Calculated properties

According to DFT (r2SCAN), AuPd6La2 (P-3m1) has a mean interband ε2 from 800 to 2500 nm of 28.

According to DFT (r2SCAN), ZnCuSr (C2/m) has a states at the Fermi level of 0.58 per eV per atom.